With DFT-r2SCAN, we obtain for RhAl$_{3}$ (space group P4$_{2}$/mnm) a mean density of states in a window of roughly ±0.4 eV centred on E$_{F}$ of 0.202 states/eV per atom.
Calculations on a neutral Au vacancy in LaAuN (space group P4/nmm) (24-atom cell) with SCAN yield a mean density of states in a window of roughly ±0.4 eV centred on E$_{F}$ of 0.219 states/eV per atom.
Calculations on a neutral Sr vacancy in Sr$_{3}$AlO (space group Pm-3m) (40-atom cell) with OFR2 yield a mean density of states in a window of roughly ±0.4 eV centred on E$_{F}$ of 0.725 states/eV per atom.
With rev-vdW-DF2, we obtain for neutral H in an interstitial position in Mg$_{14}$NbCu (space group P-6m2) (48-atom cell) a mean density of states in a window of roughly ±0.4 eV centred on E$_{F}$ of 0.429 states/eV per atom.
Calculations on WMoO$_{4}$ (space group C2/m) with DFT-HSE06 yield a mean density of states in a window of roughly ±0.4 eV centred on E$_{F}$ of 0.114 states/eV per atom.
With HSE12, we obtain for a substitutional Ti impurity at the Sc site in Sc$_{2}$NiAl$_{8}$ (space group P4/mmm) (1 in 8) a mean density of states in a window of roughly ±0.4 eV centred on E$_{F}$ of 0.247 states/eV per atom.
With DFT-r2SCAN, we obtain for HfW2TiO8 (space group Cmm2) a mean density of states in a window of roughly ±0.4 eV centred on E$_{F}$ of 0.331 states/eV per atom.
Calculations on Hf$_{2}$Ti$_{3}$MoSi$_{4}$ (space group Pm) with SCAN yield a mean density of states in a window of roughly ±0.4 eV centred on E$_{F}$ of 0.490 states/eV per atom.
Calculations on CaPd12 (space group P6/mmm) with HISS yield a mean density of states in a window of roughly ±0.4 eV centred on E$_{F}$ of 0.785 states/eV per atom.
Calculations on a substitutional Zr impurity at the vanadium site in paramontroseite VO$_{2}$ (1 in 8) with r2SCAN+D3(BJ)-ATM (remark: doubtful: the cells may differ in a second way, such as a distortion that only some of them made, so their differences needn't come from the stated change) yield a mean density of states in a window of roughly ±0.4 eV centred on E$_{F}$ of 0.378 states/eV per atom and a largest local magnetic moment (spin contribution) of 1.048 μ_B.
Calculations on a substitutional Ta impurity at the Ti site in TiPdSi (space group P-62m) (1 in 9) with DFT-PBEsol yield a mean density of states in a window of roughly ±0.4 eV centred on E$_{F}$ of 0.585 states/eV per atom.
Calculations on a neutral Al antisite on the Zr site in Sc$_{2}$ZrAl$_{6}$ (space group P6/mmm) (54-atom cell) with DFT-r2SCAN yield a mean density of states in a window of roughly ±0.4 eV centred on E$_{F}$ of 0.335 states/eV per atom.
With DFT-PBEsol, we obtain for Ta4IrRuAl6 (space group P-3m1) a mean density of states in a window of roughly ±0.4 eV centred on E$_{F}$ of 0.595 states/eV per atom and a Ta$_{2}$RuAl$_{3}$–Ta$_{2}$IrAl$_{3}$ mixing energy (P63/mmc endmembers as reference) of -0.307 meV atom⁻¹.
Calculations on Mg$_{3}$LaY$_{2}$Zn$_{6}$In$_{3}$ (space group C2) with DFT-r2SCAN yield a mean density of states in a window of roughly ±0.4 eV centred on E$_{F}$ of 0.451 states/eV per atom and a MgLaZn$_{2}$In–MgYZn$_{2}$In mixing energy (F222 endmembers as reference) of 2.524 meV atom⁻¹.
With DFT (LDA), we obtain for a substitutional Ta impurity at the Nb site (12-fold site) in Nb$_{2}$B$_{3}$ (space group C2/c) (1 in 20) a mean density of states in a window of roughly ±0.4 eV centred on E$_{F}$ of 0.287 states/eV per atom.
Calculations on a neutral Hf vacancy (site 1 of 4) in Hf$_{7}$ZrN$_{8}$ (space group P-1) (32-atom cell) with DFT-HSE06 yield a mean density of states in a window of roughly ±0.4 eV centred on E$_{F}$ of 0.216 states/eV per atom.
Calculations on a neutral Se vacancy (site 1 of 4) in a sheet of Hf$_{3}$TaSe$_{8}$ (36-atom cell) with DFT-HSE06 yield a mean density of states in a window of roughly ±0.4 eV centred on E$_{F}$ of 0.199 states/eV per atom.
With r2SCAN+rVV10, we obtain for a neutral C vacancy (next to 3 Ta and 3 V) in Ta$_{4}$VCrC$_{4}$ (space group R-3m) (40-atom cell) a mean density of states in a window of roughly ±0.4 eV centred on E$_{F}$ of 0.392 states/eV per atom, an electron spin polarization in an energy window around E$_{F}$ of 21.43 %, a total spin moment m$_{s}$ of the cell of 7.624 μ_B and a largest local magnetic moment (spin contribution) of 2.105 μ_B.
Calculations on a substitutional Tl impurity at the Ga site (site 2 of 5) in ZnIn$_{4}$Ga$_{5}$ (space group P1) (1 in 15) with DFT-r2SCAN yield a mean density of states in a window of roughly ±0.4 eV centred on E$_{F}$ of 0.378 states/eV per atom.
With DFT-HSE06, we obtain for HfZrGa$_{6}$ (space group P4/mmm) a mean density of states in a window of roughly ±0.4 eV centred on E$_{F}$ of 0.339 states/eV per atom.
With HISS, we obtain for a neutral La self-interstitial in LaPt$_{3}$Al$_{2}$ (space group Cmcm) (24-atom cell) a mean density of states in a window of roughly ±0.4 eV centred on E$_{F}$ of 0.348 states/eV per atom.
Calculations on a neutral Br vacancy (site 1 of 2) in Rb$_{2}$WClBr$_{5}$ (space group I4mm) (36-atom cell) with WC (remark: doubtful: a missing or small moment may come from starting with too little spin, or none) yield a mean density of states in a window of roughly ±0.4 eV centred on E$_{F}$ of 0.849 states/eV per atom.
With WC, we obtain for Au substituting for Nb in NbS (space group P-3m1) (1 in 18) a mean density of states in a window of roughly ±0.4 eV centred on E$_{F}$ of 0.559 states/eV per atom.
Calculations on Ca$_{3}$AlO (space group Pm-3m) with DFT (LDA) yield a mean density of states in a window of roughly ±0.4 eV centred on E$_{F}$ of 0.565 states/eV per atom.